Simulation summary

Within harmonic transition-state theory on r²SCAN+rVV10//rev-vdW-DF2, the reaction CH2CHCH2* → CH2CH* + CH2* on Si-terminated NiSi2(111) (remark: the same calculation in rev-vdW-DF2 missed its lab check on barriers) is found to have a log10 of the forward rate constant in s⁻¹ (200 °C) of -4.9, a log10 of the forward rate constant in s⁻¹ (300 °C) of -1.6, a log10 of the forward rate constant in s⁻¹ (400 °C) of 0.8 and a log10 of the backward rate constant in s⁻¹ (300 °C, per site at unit coverages) of 3.0.
the carbon-depositing step CNH* → NH* + C* on mixed cobalt/silicon-terminated CoSi(100) was studied in harmonic transition-state theory on optB88-vdW//rev-vdW-DF2 (remark: the same calculation in rev-vdW-DF2 missed its lab check on barriers), where its log10 of the forward rate constant in s⁻¹ (200 °C) equals -9.6, its log10 of the forward rate constant in s⁻¹ (300 °C) equals -6.1 and its log10 of the forward rate constant in s⁻¹ (400 °C) equals -3.6.
CH3CHO* → CH3CO* + H* on Ru(10-15) was studied in harmonic transition-state theory on RPBE//rev-vdW-DF2, where its log10 of the forward rate constant in s⁻¹ (200 °C) equals 13.0, its log10 of the forward rate constant in s⁻¹ (300 °C) equals 13.1, its log10 of the forward rate constant in s⁻¹ (400 °C) equals 13.1, its log10 of the backward rate constant in s⁻¹ (300 °C, per site at unit coverages) equals 10.0 and its log10 of the reaction probability per collision from the gas (300 °C) equals 0.0.
Within harmonic transition-state theory on r²SCAN+rVV10//rev-vdW-DF2, the surface reaction between MoCl5* and AlH2* giving MoCl4* and AlH2Cl* on molybdenum (110) (remark: the same calculation in rev-vdW-DF2 missed its lab check on barriers; only an estimate, as no saddle converged) is found to have a log10 of the forward rate constant in s⁻¹ (200 °C, per site at unit coverages) of 8.4, a log10 of the forward rate constant in s⁻¹ (300 °C, per site at unit coverages) of 9.1, a log10 of the forward rate constant in s⁻¹ (400 °C, per site at unit coverages) of 9.6 and a log10 of the backward rate constant in s⁻¹ (300 °C, per site at unit coverages) of -0.5.
CCCHCHO* → CCCHCO* + H* on Cu(111) was studied in harmonic transition-state theory on r²SCAN+rVV10//rev-vdW-DF2 (remark: the same calculation in rev-vdW-DF2 missed its lab check on barriers), where its log10 of the forward rate constant in s⁻¹ (200 °C) equals 1.5, its log10 of the forward rate constant in s⁻¹ (300 °C) equals 3.6, its log10 of the forward rate constant in s⁻¹ (400 °C) equals 5.1 and its log10 of the backward rate constant in s⁻¹ (300 °C, per site at unit coverages) equals 8.6.
SiH3Cl* → SiH3* + Cl* on the Si-terminated NbSi2(10-12) surface was studied in harmonic transition-state theory on rev-vdW-DF2 (remark: this method missed its lab check on barriers), where its log10 of the forward rate constant in s⁻¹ (200 °C) equals 10.1, its log10 of the forward rate constant in s⁻¹ (300 °C) equals 10.5, its log10 of the forward rate constant in s⁻¹ (400 °C) equals 10.8, its log10 of the backward rate constant in s⁻¹ (300 °C, per site at unit coverages) equals 5.4 and its log10 of the reaction probability per collision from the gas (300 °C) equals 0.0.
Within harmonic transition-state theory on rev-vdW-DF2, the surface reaction CH2NH2(a) → CHNH2(a) + H(a) on the Si termination of hexagonal MoSi2(10-11) (remark: this method missed its lab check on barriers; the surface itself rearranges) is found to have a log10 of the forward rate constant in s⁻¹ (200 °C) of 6.1, a log10 of the forward rate constant in s⁻¹ (300 °C) of 7.3 and a log10 of the forward rate constant in s⁻¹ (400 °C) of 8.2.
Within harmonic transition-state theory on RPBE//rev-vdW-DF2, the reaction Ti(CH3CH(CH3)OH)(CH3CH(CH3)O)2N* → Ti(CH3CH(CH3)O)2N* + CH3CH(CH3)OH* on N/Ti-terminated TiN(100) is found to have a log10 of the forward rate constant in s⁻¹ (200 °C) of 11.6, a log10 of the forward rate constant in s⁻¹ (300 °C) of 11.9, a log10 of the forward rate constant in s⁻¹ (400 °C) of 12.1 and a log10 of the backward rate constant in s⁻¹ (300 °C, per site at unit coverages) of 10.6.
the reaction ZnF2* → ZnF* + F* on Rh(111) was studied in harmonic transition-state theory on rev-vdW-DF2 (remark: this method missed its lab check on barriers), where its log10 of the forward rate constant in s⁻¹ (200 °C) equals 11.3, its log10 of the forward rate constant in s⁻¹ (300 °C) equals 11.6, its log10 of the forward rate constant in s⁻¹ (400 °C) equals 11.8, its log10 of the backward rate constant in s⁻¹ (300 °C, per site at unit coverages) equals 11.1 and its log10 of the reaction probability per collision from the gas (300 °C) equals 0.0.
Within harmonic transition-state theory on optB88-vdW//rev-vdW-DF2, the reaction Ir(acac)(CO)2* + O* → Ir(CH3C(O)CC(CH3)O)(CO)2* + OH* on Ir(211) (acac: acetylacetonate) (remark: the same calculation in rev-vdW-DF2 missed its lab check on barriers) is found to have a log10 of the forward rate constant in s⁻¹ (200 °C, per site at unit coverages) of -10.1, a log10 of the forward rate constant in s⁻¹ (300 °C, per site at unit coverages) of -6.1, a log10 of the forward rate constant in s⁻¹ (400 °C, per site at unit coverages) of -3.3 and a log10 of the backward rate constant in s⁻¹ (300 °C, per site at unit coverages) of -7.2.
the reaction Me-amd* → CH3NC(CH3)NCH2* + H* on Al/Ir-terminated IrAl(110) (Me-amd: N,N'-dimethylacetamidinate) was studied in harmonic transition-state theory on rev-vdW-DF2 (remark: this method missed its lab check on barriers), where its log10 of the forward rate constant in s⁻¹ (200 °C) equals 7.1, its log10 of the forward rate constant in s⁻¹ (300 °C) equals 8.1, its log10 of the forward rate constant in s⁻¹ (400 °C) equals 8.8 and its log10 of the backward rate constant in s⁻¹ (300 °C, per site at unit coverages) equals 3.0.
Within harmonic transition-state theory on optB88-vdW//rev-vdW-DF2, the reaction Al(CH3CH(CH2)CH3)2Cl* → Al(CH3CH(CH2)CH3)2* + Cl* on Al-terminated γ-TiAl(110) (remark: the same calculation in rev-vdW-DF2 missed its lab check on barriers) is found to have a log10 of the forward rate constant in s⁻¹ (200 °C) of 10.7, a log10 of the forward rate constant in s⁻¹ (300 °C) of 11.1, a log10 of the forward rate constant in s⁻¹ (400 °C) of 11.3, a log10 of the backward rate constant in s⁻¹ (300 °C, per site at unit coverages) of 11.9 and a log10 of the reaction probability per collision from the gas (300 °C) of 0.0.
Within harmonic transition-state theory on RPBE//rev-vdW-DF2, the decomposition of chemisorbed or physisorbed AlClF2 to surface-bound AlClF and F on Al/Co-terminated CoAl(110) is found to have a log10 of the forward rate constant in s⁻¹ (200 °C) of 5.6, a log10 of the forward rate constant in s⁻¹ (300 °C) of 6.9, a log10 of the forward rate constant in s⁻¹ (400 °C) of 7.8, a log10 of the backward rate constant in s⁻¹ (300 °C, per site at unit coverages) of 11.5 and a log10 of the reaction probability per collision from the gas (300 °C) of -0.6.
Within harmonic transition-state theory on optB88-vdW//rev-vdW-DF2, Al(Me-amd)(C2H5)2(a) → Al(C2H5)2(a) + Me-amd(a) over Al3Sc(111) with Al/Sc termination (Me-amd: N,N'-dimethylacetamidinate) (remark: the same calculation in rev-vdW-DF2 missed its lab check on barriers) is found to have a log10 of the forward rate constant in s⁻¹ (200 °C) of 10.9, a log10 of the forward rate constant in s⁻¹ (300 °C) of 11.3, a log10 of the forward rate constant in s⁻¹ (400 °C) of 11.6, a log10 of the backward rate constant in s⁻¹ (300 °C, per site at unit coverages) of 8.3 and a log10 of the reaction probability per collision from the gas (300 °C) of 0.0.
Within harmonic transition-state theory on r²SCAN+rVV10//rev-vdW-DF2, the reaction C6H6* → cyclo[CCHCHCHCHCH]* + H* on Al-terminated Al3Ti(110) (remark: the same calculation in rev-vdW-DF2 missed its lab check on barriers) is found to have a log10 of the forward rate constant in s⁻¹ (200 °C) of -1.1, a log10 of the forward rate constant in s⁻¹ (300 °C) of 1.3, a log10 of the forward rate constant in s⁻¹ (400 °C) of 2.9, a log10 of the backward rate constant in s⁻¹ (300 °C, per site at unit coverages) of 4.7 and a log10 of the reaction probability per collision from the gas (300 °C) of -9.7.
Within harmonic transition-state theory on rev-vdW-DF2, the CH3CCCCH2* ⟶ CH2CCCCH2* + H* dissociation on the mixed Ru/Si-terminated (110) facet of RuSi (CsCl type) (remark: this method missed its lab check on barriers) is found to have a log10 of the forward rate constant in s⁻¹ (200 °C) of 5.7, a log10 of the forward rate constant in s⁻¹ (300 °C) of 6.9, a log10 of the forward rate constant in s⁻¹ (400 °C) of 7.8 and a log10 of the backward rate constant in s⁻¹ (300 °C, per site at unit coverages) of 8.2.
the decomposition of chemisorbed or physisorbed AlHI2 to surface-bound AlHI and I on Al/Ni-terminated NiAl(110) was studied in harmonic transition-state theory on RPBE//rev-vdW-DF2, where its log10 of the forward rate constant in s⁻¹ (200 °C) equals 11.2, its log10 of the forward rate constant in s⁻¹ (300 °C) equals 11.4, its log10 of the forward rate constant in s⁻¹ (400 °C) equals 11.5, its log10 of the backward rate constant in s⁻¹ (300 °C, per site at unit coverages) equals 10.7 and its log10 of the reaction probability per collision from the gas (300 °C) equals 0.0.
SiI4* → SiI3* + I* on the Si-terminated TaSi2(10-12) surface was studied in harmonic transition-state theory on rev-vdW-DF2 (remark: this method missed its lab check on barriers; it probably has a faster way to split), where its log10 of the forward rate constant in s⁻¹ (200 °C) equals 12.4, its log10 of the forward rate constant in s⁻¹ (300 °C) equals 12.4, its log10 of the forward rate constant in s⁻¹ (400 °C) equals 12.4 and its log10 of the reaction probability per collision from the gas (300 °C) equals 0.0.
Within harmonic transition-state theory on optB88-vdW//rev-vdW-DF2, the formation of MoO2(NH2)Br* and H* from MoO2(NH3)Br* on the Mo/N-terminated β-Mo2N(001) slab (remark: the same calculation in rev-vdW-DF2 missed its lab check on barriers) is found to have a log10 of the forward rate constant in s⁻¹ (200 °C) of 7.6, a log10 of the forward rate constant in s⁻¹ (300 °C) of 8.4, a log10 of the forward rate constant in s⁻¹ (400 °C) of 8.9 and a log10 of the backward rate constant in s⁻¹ (300 °C, per site at unit coverages) of -1.1.
the reaction CH2CCH2* → CH2C* + CH2* on Ni-terminated δ-Ni2Si(100) (axes b < a < c) was studied in harmonic transition-state theory on RPBE//rev-vdW-DF2, where its log10 of the forward rate constant in s⁻¹ (200 °C) equals 1.5, its log10 of the forward rate constant in s⁻¹ (300 °C) equals 3.4, its log10 of the forward rate constant in s⁻¹ (400 °C) equals 4.7, its log10 of the backward rate constant in s⁻¹ (300 °C, per site at unit coverages) equals 7.0 and its log10 of the reaction probability per collision from the gas (300 °C) equals -6.7.
Within harmonic transition-state theory on RPBE//rev-vdW-DF2, the reaction CNH* → CN* + H* on Si-terminated C54-TiSi2(111) (remark: the surface itself rearranges) is found to have a log10 of the forward rate constant in s⁻¹ (200 °C) of 4.9, a log10 of the forward rate constant in s⁻¹ (300 °C) of 6.4, a log10 of the forward rate constant in s⁻¹ (400 °C) of 7.5 and a log10 of the backward rate constant in s⁻¹ (300 °C, per site at unit coverages) of 5.4.
the splitting of Ta(C2H5)I4* into TaI4* and C2H5* on the Al3Ta(110) surface with aluminum as the outermost layer was studied in harmonic transition-state theory on RPBE//rev-vdW-DF2, where its log10 of the forward rate constant in s⁻¹ (200 °C) equals 9.9, its log10 of the forward rate constant in s⁻¹ (300 °C) equals 10.4, its log10 of the forward rate constant in s⁻¹ (400 °C) equals 10.8 and its log10 of the backward rate constant in s⁻¹ (300 °C, per site at unit coverages) equals -1.7.
the dissociation step *Hf(NH2)Cl4 → *HfCl4 + *NH2 on the (100) facet of HfN terminated by both Hf and N was studied in harmonic transition-state theory on r²SCAN+rVV10//rev-vdW-DF2 (remark: the same calculation in rev-vdW-DF2 missed its lab check on barriers; the program warned about an electronic state), where its log10 of the forward rate constant in s⁻¹ (200 °C) equals 0.5, its log10 of the forward rate constant in s⁻¹ (300 °C) equals 2.6, its log10 of the forward rate constant in s⁻¹ (400 °C) equals 4.1 and its log10 of the backward rate constant in s⁻¹ (300 °C, per site at unit coverages) equals 4.8.
Within harmonic transition-state theory on optB88-vdW//rev-vdW-DF2, the splitting of surface-bound NH into adsorbed hydrogen and nitrogen atoms on Al-terminated RuAl(100) (remark: the same calculation in rev-vdW-DF2 missed its lab check on barriers) is found to have a log10 of the forward rate constant in s⁻¹ (200 °C) of -3.0, a log10 of the forward rate constant in s⁻¹ (300 °C) of -0.2, a log10 of the forward rate constant in s⁻¹ (400 °C) of 1.8 and a log10 of the backward rate constant in s⁻¹ (300 °C, per site at unit coverages) of 0.5.